Simulation summary

DFT-r2SCAN gives ZnAuY4 (P4/mmm) a formation enthalpy of -0.42 eV/atom. PET-OMAD-S+D3(BJ) (machine-learned potential) gives ordered Ga0.2Al0.8N (R3m) a cell volume per atom of 10.5 Å^3/atom. rigid-ion Morse (force field) predicts that ZnMg5O6 (P-6m2) has a cell volume per atom of 11.2 Å^3/atom. PET-OMAD-S (machine-learned potential) predicts that AlHg2CuSe4 (I-42m) has a formation enthalpy of -0.39 eV/atom. r2SCAN+SOC predicts that Cu4Co (C2/m) has a net spin moment of 0.36 μ_B/atom. DFT-r2SCAN gives PdS (P42/mmc) a K0 of 111 GPa. DFT-PBEsol predicts that Si3GeSn2 (I-4m2) (+2% isotropic strain within the (001) plane) has a strain energy Es of 6.439 meV atom⁻¹ and an average of the two in-plane principal stresses (tension taken as positive) of 2.050 GPa. HSE06+D3(BJ) predicts that OsHBr6 (C2/m) (at p = 8 GPa) has a net spin moment of 0.00 μ_B/atom. DFT-HSE06 gives TiCo2Nb (Fm-3m) an elastic constant C44 of 100.4 GPa, a maximum local spin moment of 1.824 Bohr magnetons, a νH of 0.281, an aggregate compressional wave velocity VP of 6.118 km/s, an aggregate shear-wave velocity VS of 3.378 km/s and a Debye temperature from elastic wave velocities of 461.9 K. MACE-MPA-0 (machine-learned potential) predicts that Zn2PtHf (F-43m) (remark: without LO-TO splitting) has a maximum zone-center phonon frequency (no LO-TO splitting) of 167 cm-1. DFT-PBEsol gives ordered TiNiGe0.5Si0.5 (P4mm) a cell volume per atom of 13.4 Å^3/atom. WC gives ZrMnCu2S4 (Fmm2) a net spin moment of 0.00 μ_B/atom. SevenNet-l3i5 (machine-learned potential) gives Ga2SeSTe (Cc) a minimum optical phonon frequency ω_min at the Γ point (imaginary modes negative) of 35.36 cm-1. optB88-vdW gives Nb5Mn (P4/mmm) an average DOS within approximately ±0.4 eV of the Fermi level of 1.029 states/eV per atom. DFT-PBEsol gives Y4AsBiSb2 (Cmmm) (-3.6% biaxial (001) strain at constant perpendicular cell length) a minimum optical phonon frequency ω_min at the Γ point (imaginary modes negative) of 64.84 cm-1. rVV10 gives Ti3TeO5 (P31m) (remark: doubtful) a CBM effective mass of 2.55 mₑ.